When a Ga_Si center in YScSi₂O₇ (C2) (1 in 6) is calculated with r2SCAN+rVV10, the M_tot per cell is 1 Bohr magnetons and the maximum site-projected spin moment is 0.608 Bohr magnetons.
We ran WC on a Hg_Y center in YAlN₂ (R3̄m) (1 in 7) and found that its M_tot per cell is 0.991 Bohr magnetons and its maximum site-projected spin moment is 0.105 Bohr magnetons.
We ran r2SCAN on a Si_N center (next to 2 Ga, 2 Sc and 2 Y) in Sc₂YGaN₄ (Pmmm) (1 in 16) and found that its M_tot per cell is 0.920 Bohr magnetons and its maximum site-projected spin moment is 0.096 Bohr magnetons.
When a V_Si (q = 0) center in zinc silicon nitride (ZnSiN₂) (P3m1) (36-atom cell) is calculated with PBE (remark: doubtful: the moment doesn't fit the electron count, so bands are partly filled on this k-mesh), the M_tot per cell is 2.222 Bohr magnetons and the maximum site-projected spin moment is 0.674 Bohr magnetons.
We ran PBE on a Fe_Zn center (site 3 of 5) in MgZn₅O₆ (Cm) (10% Fe) (remark: doubtful: the moment doesn't fit the electron count, so bands are partly filled on this k-mesh) and found that its M_tot per cell is 4.278 Bohr magnetons and its maximum site-projected spin moment is 3.309 Bohr magnetons.
When a neutral N vacancy (next to 4 Al) in GaAl2N3 (Cmc21) (24-atom cell) is calculated with LDA (remark: doubtful), the M_tot per cell is 0.123 Bohr magnetons and the maximum site-projected spin moment is 0.005 Bohr magnetons.
We ran AM05 on a V_Cd (q = 0) center in CdZnO₂ (P3m1) (36-atom cell) and found that its M_tot per cell is 1.924 Bohr magnetons and its maximum site-projected spin moment is 0.341 Bohr magnetons.
When a N_O center in cassiterite (tin(IV) oxide) (1 in 16) is calculated with AM05, the M_tot per cell is 1 Bohr magnetons and the maximum site-projected spin moment is 0.581 Bohr magnetons.
We ran HSE06 on a Bi_Te center (3-fold site) in a sheet of GeSb₂Se₂Te₂ (1 in 8) (remark: doubtful) and found that its M_tot per cell is 1 Bohr magnetons.
When a V_Se (q = 0) center in a sheet of hafnium(IV) selenide (HfSe₂) (36-atom cell) is calculated with LDA (remark: doubtful), the M_tot per cell is 0.071 Bohr magnetons.
We ran PBE+D3(BJ) on substitutional vanadium on the tungsten site (site 2 of 4) in W₂S₃Se (P3m1) (25% V) (remark: doubtful: the moment doesn't fit the electron count, so bands are partly filled on this k-mesh) and found that its M_tot per cell is 0.820 Bohr magnetons and its maximum site-projected spin moment is 0.756 Bohr magnetons.
When a V_Lu (q = 0) center (6-fold site) in GaLuO₃ (Cm) (30-atom cell) is calculated with PBEsol, the M_tot per cell is 3 Bohr magnetons and the maximum site-projected spin moment is 0.398 Bohr magnetons.